Calculated properties

BiPbLa2 (Pmmn); r²SCAN+rVV10; ΔEf -1.04 eV/atom
Zn2TeSe (R3m); r²SCAN+rVV10; ΔEf -0.65 eV/atom
ZnRu4Si3 (Im-3m), H_{i} defect; DFT (r2SCAN); binding energy (BE) of one additional H atom -0.79 eV; ΔV_rel(H_i) 5.5 Å³; change in the cell's net magnetic moment due to a single hydrogen interstitial 0.00 μ_B
Sr3Li2B26 (Cmmm); r²SCANh; magnetic moment 0.00 Bohr magnetons per atom
TiHfC (F-43m); DFT (r2SCAN); G-modulus 82 GPa; elastic modulus 206 GPa
Zr4BN (Imma), dilute Cu solute; DFT (PBEsol); enthalpy of dissolution per Cu atom 1.59 eV; solution energy of Cu at the solubility limit 2.17 eV; ΔV_rel(Cu) 6.1 Å³; enthalpy of solution at saturation relative to that from the pure element 0.57 eV
Pd4Rh2Co3(010) (Cm), slab: large; DFT (r2SCAN); r2SCAN-calculated oxygen adsorption energy ΔE_O 0.50 eV
MgLiSbO4 (P4122); DFT (r2SCAN); ΔEf -2.17 eV/atom
AgCu4Sc (F-43m); DFT (r2SCAN); ΔEf -0.21 eV/atom
IrYO3 (R-3); hybrid DFT (HSE06); atomic volume 12.5 Å3/atom
Cs2MgAlGe2 (P-4m2); DFT (r2SCAN); mass density 4.06 g/cc; energy relative to the most stable decomposition products 49 meV/atom; crystal binding energy relative to isolated atoms 2.62 eV/atom; electronic DOS g(EF) 0.65 per eV per atom
RaB2O4 (R3c); r²SCAN+rVV10; ΔEf -2.88 eV/atom